* wurtzite zinc monoxide, Cr incorporated on the Zn sublattice, charge +2, spin 1, about C3v symmetry, nucleus: Zn with 4 O at 1.94 to 2.11 Å, 3.27 Å from the atom with the most spin, mean of 9 alike: hybrid DFT (HSE06) (remark: the isotropic part lacks core polarization) isotropic hyperfine coupling constant of ⁶⁷Zn 2.31 MHz, axial hyperfine parameter b(⁶⁷Zn) (where A∥ = a + 2b) 0.22 MHz